According to r2SCAN, Cd2Sb2O7 (space group Fd-3m) (face: (1 1 1)) has a surface energy of the most stable (111) termination of 1.13 J m⁻².

At the r2SCAN level, Zr₂CO (space group Fd3̄m, No. 227) (face: (1 1 1)) shows a surface energy of the most stable (111) termination of 1.56 J m⁻² and a (111) work function for the energetically most favorable termination of 4.52 eV.